Computed values

With r2SCAN+rVV10, we obtain for C$_{15}$H$_{10}$F$_3$N$_5$O$_2$ (P-1, triclinic) a d$_{NN}$(C–C) of 1.38 angstrom.
With r2SCAN, we obtain for TiNbN (Pmmn, orthorhombic) a volume of 12.9 Å³ per atom.
With r2SCAN+rVV10, we obtain for Cs2Cu2US4 (C2/m, #12) a conduction-band effective mass along b of 4.7 mₑ, an effective mass of conduction electrons along a direction inclined 4° to the reciprocal lattice vector a* of 16 mₑ and an electron effective mass in a direction tilted 4 degrees from the c axis of 31 mₑ.
Calculations on NaTiVS$_4$ (Cm, monoclinic) with r2SCAN yield an incompressibility of 43 GPa.
With r2SCAN shifted to the HSE06 gap, we obtain for PbY$_2$O$_5$ (Pbam, orthorhombic) a zero-frequency electronic refractive index of 2.19, an ε$_{inf}$ of 4.78, a refractive index at a wavelength of 589 nm of 2.27, a zero-frequency electronic birefringence Δn(0) of 0.129, a birefringence at 589 nm of 0.127 and a direct absorption onset at α = 1 μm⁻¹ of 2.65 eV.
Calculations on EuIr$_2$Si$_2$ (I4/mmm, tetragonal) with r2SCAN yield a C$_{abs}$/V of a small sphere in water (400–700 nm) of 19 μm²/μm³ and a C$_{abs}$/V of a small sphere in water (700–1350 nm) of 6.2 μm²/μm³.
With r2SCAN+rVV10, we obtain for Ba6Te3SI2 (C2/m) a Ba 5p electron count per atom (filled states) of 6.0, a centroid of the occupied Ba 5p PDOS (E$_F$ = 0) of -14.97 eV, a Te 5s electron count per atom (filled states) of 1.8, a centroid of the occupied Te 5s PDOS (E$_F$ = 0) of -11.73 eV, a Te 5p electron count per atom (filled states) of 5.4 and a centroid of the occupied Te 5p PDOS (E$_F$ = 0) of -3.45 eV.
With r2SCAN, we obtain for ScGa$_2$Ge (P4/mmm, tetragonal) an imaginary part of the interband dielectric function at 3 eV of 14 and an imaginary part of the interband dielectric function at 5 eV of 8.6.